With DFT-PBEsol, we obtain for GeSi3 (P2/m) (+2.4% biaxial strain in the (001) plane) a longest Ge bond length in the first coordination shell of 2.461 Å and a lattice strain perpendicular to the (001) planes of -1.156 %.
Calculations on Cd3MgS2Se2 (Cmm2) with PBEsol+D3(BJ) yield an electron band mass of 0.12 m0.
Calculations on an atomically thin sheet of NbReS4 (+0.8% biaxial strain in its plane) with HSE06@PBE yield a calculated Eg^dir of 1.917 eV.
Calculations on Fe2Ni2PdPt3 (Pmm2) with PET-OMat-S (machine-learned potential) yield a wavenumber of the lowest-lying optical phonon at the Brillouin zone centre (negative if imaginary) of 85.22 cm-1.
With revPBE, we obtain for Mn6ZnGeC2 (P4/mmm) (remark: doubtful: it includes the strain energy of another functional's geometry) a heat of formation of 0.02 eV/atom.
With SevenNet-0 (machine-learned potential), we obtain for C5Nb2Ta3 (C2/m) a volume per atom of 11.3 Å³/atom.
Calculations on NbO4Ti (I-4m2) with SCAN yield a magnetization M of 0.12 μB per atom.
Calculations on GeSi3O8 (P321) (P321 order with 12% unlike pairs) with MACE-MPA-0+D3(BJ) (machine-learned potential) yield a volume per atom of 16.3 Å³/atom.